DFT results

According to TASK, PbTiAs2O8 in P-3 has an energy at which optical absorption first reaches 10 per micrometre of 4.327 eV, a reflectance at 589 nm of 11.78 %, a refractive index n (λ = 589 nm) of 2.045, a k (589 nm) of 0.000, a refractive index n (λ = 193 nm) of 2.333 and a k (193 nm) of 0.601.
At the SG4 level, monoclinic Rb₂N₂F in C2/m, monoclinic shows an electronic DOS in a window of about ±0.2 eV centered on the Fermi energy of 0.497 states/eV per atom.
At the r2SCAN level, tetragonal GdNi₂P₂ in I4/mmm, tetragonal (+1.6% uniaxial strain along [100], other dimensions held) shows a net magnetic moment μ of 1.39 μB per atom.
According to PBEsol, LiLuF4 in P2/c has an electron effective mass m* of 0.66 m0.
At the r2SCAN level, tetragonal KLaZrSnO₆ in I4̄, tetragonal shows an a-axis lattice constant of 5.723 Å, a lattice constant c of 8.300 Å, a D_calc of 5.913 g/cm^3 and an avg. NN distance r_NN of 2.176 Å.
At the PBEsol level, triclinic Al₃InP₄S₁₂Se₄ in P1, triclinic (on the lattice of Al3GaP4S12Se4) shows an energy at which optical absorption first reaches 10 per micrometre of 2.876 eV, a reflectance at 589 nm of 24.54 %, a refractive index n (λ = 589 nm) of 2.964, a k (589 nm) of 0.004, a refractive index n (λ = 193 nm) of 2.022 and a k (193 nm) of 1.853.
At the PBEsol level, orthorhombic Bi₂MoO₆ in Aea2, orthorhombic shows a harmonic average of the effective mass of holes over crystal directions of 2.449 m0.
According to optB88-vdW, Sc3FeGa3Ge2 in P-62m has an electronic DOS in a window of about ±0.2 eV centered on the Fermi energy of 0.354 states/eV per atom.